Calculated properties

| formula | space group | system | functional | result |
|---|---|---|---|---|
| Ni3Ag6InSb | Cm | +1% uniaxial strain along [010], other dimensions held | DFT-PBEsol | mean density of states in a window of roughly ±0.4 eV centred on E$_{F}$ 0.533 states/eV per atom; elastic strain energy 0.748 meV/atom; uniaxial stress (+ tensile, − compressive) 1.414 GPa |
| La$_{4}$FeCuCo$_{2}$Ge$_{8}$ | Cm, No. 8 | -4.5% biaxial (001) strain at constant perpendicular cell length | DFT (LDA) | mean density of states in a window of roughly ±0.4 eV centred on E$_{F}$ 0.533 states/eV per atom |